DFT results

Calculations on W diffusion along the Σ11 (113)[1-10] symmetric tilt grain boundary in fcc Ir with DFT-PBEsol (remark: the same calculation in r2SCAN missed its lab check) yield a vacancy-mediated migration barrier of substitutional W on Ir sites along [11̄0], as an W–vacancy pair of 1.47 eV and a vacancy-mediated migration barrier of substitutional W on Ir sites along [332̄], as an W–vacancy pair of 2.86 eV.